Y2Pt [#62] by vdW-DF2 (remark: doubtful: it includes the strain energy of another functional's geometry) → formation energy per atom -1.02 eV atom⁻¹